- orthorhombic (Pca2_1) Hf0.5Zr0.5O2(001) ferroelectric capacitor with Ta-terminated TaC(111) electrodes at zero bias, 8 cation planes thick, ordered alloy, rock-salt TaC strained to fit the film, abrupt single-domain model, polarization counted from cubic fluorite, polarized from bottom to top, with one O moved from the film's outermost layer into the electrode at the bottom interface, one per 79 Å², neutral cell: r2SCAN+rVV10 (remark: this method missed its lab check) energy to transfer that O atom into the electrode 7.19 eV
- short-circuited Zr(0001)/Hf0.5Zr0.5O2(001)/Zr(0001) capacitor with a polar Pca2_1 film, 8 cation planes thick, ordered alloy, hcp Zr strained to fit the film, abrupt single-domain model, polarization counted from cubic fluorite, polarized from bottom to top, with one O moved from the film's outermost layer into the electrode at the top interface, one per 79 Å², neutral cell: RPBE on r2SCAN+rVV10 geometries (remark: the same calculation in r2SCAN+rVV10 missed its lab check; the electrode is strained by up to 6.6%; an electrode reconstructed) energy to transfer that O atom into the electrode 0.01 eV
- a shorted capacitor of polar (Pca21) Hf0.5Zr0.5O2 (001) between Hf(0001) electrodes, 8 cation planes thick, ordered alloy, hcp Hf strained to fit the film, abrupt single-domain model, polarization counted from cubic fluorite, polarized from bottom to top, with one O moved from the film's outermost layer into the electrode at the bottom interface, one per 79 Å², neutral cell: r2SCAN+rVV10 (remark: this method missed its lab check; the electrode is strained by up to 5.1%) energy to transfer that O atom into the electrode 0.18 eV
- a shorted capacitor of polar (Pca21) HfO2 (001) between Ti-ended TiN(111) electrodes, 8 cation planes thick, rock-salt TiN strained to fit the film, abrupt single-domain model, polarization counted from cubic fluorite, polarized from bottom to top, with one O moved from the film's outermost layer into the electrode at the bottom interface, one per 79 Å², neutral cell: RPBE on r2SCAN+rVV10 geometries (remark: the same calculation in r2SCAN+rVV10 missed its lab check; an electrode reconstructed; the defect may be spread over several sites; includes a slide or shear of the stack) energy to transfer that O atom into the electrode 0.66 eV
- short-circuited Ta(110)/Hf0.5Zr0.5O2(001)/Ta(110) capacitor with a polar Pca2_1 film, 8 cation planes thick, ordered alloy, bcc Ta strained to fit the film, abrupt single-domain model, polarization counted from cubic fluorite, polarized from bottom to top, with one O moved from the film's outermost layer into the electrode at the bottom interface, one per 79 Å², neutral cell: PBEsol with a finer k-mesh on r2SCAN+rVV10 geometries (remark: the same calculation in r2SCAN+rVV10 missed its lab check) energy to transfer that O atom into the electrode 0.83 eV
- (001)-oriented polar orthorhombic HfO2 film (space group Pca2_1) between two short-circuited RuAl(110) electrodes, 8 cation planes thick, CsCl-type RuAl strained to fit the film, abrupt single-domain model, polarization counted from cubic fluorite, polarized from bottom to top, with one O moved from the film's outermost layer into the electrode at the bottom interface, one per 79 Å², neutral cell: RPBE on r2SCAN+rVV10 geometries (remark: the same calculation in r2SCAN+rVV10 missed its lab check) energy to transfer that O atom into the electrode 2.42 eV
- orthorhombic (Pca2_1) Hf0.5Zr0.5O2(001) ferroelectric capacitor with Zr-terminated ZrB2(0001) electrodes at zero bias, 8 cation planes thick, ordered alloy, AlB2-type ZrB2 strained to fit the film, abrupt single-domain model, polarization counted from cubic fluorite, polarized from bottom to top, with one O moved from the film's outermost layer into the electrode at the top interface, one per 79 Å², neutral cell: spin-polarized r2SCAN+rVV10 on geometries relaxed without spin (remark: the same calculation in r2SCAN+rVV10 missed its lab check; the moved atom left the layer that it was put in; the film became distorted at an interface) energy to transfer that O atom into the electrode 0.13 eV
- short-circuited Ti(0001)/Hf0.5Zr0.5O2(001)/Ti(0001) capacitor with a polar Pca2_1 film, 8 cation planes thick, ordered alloy, hcp Ti strained to fit the film, abrupt single-domain model, polarization counted from cubic fluorite, polarized from bottom to top, with one O moved from the film's outermost layer into the electrode at the bottom interface, one per 79 Å², neutral cell: LDA on r2SCAN+rVV10 geometries (remark: the same calculation in r2SCAN+rVV10 missed its lab check; the film became distorted at an interface) energy to transfer that O atom into the electrode -0.15 eV